Compound & Space group & System & Theory & Formation energy in BEEF-vdW [eV per atom] & Spread of the formation energy over BEEF-vdW's ensemble [eV per atom] & Spread of the energy above the mixture of its competing phases [meV per atom] & Share of the ensemble in which it lies below the mixture of its competing phases [%] \\
\hline
Y4Al2O9 & P21/c & compare: mixture & BEEF-vdW & -3.457 & 0.352 & 28 & 66 \\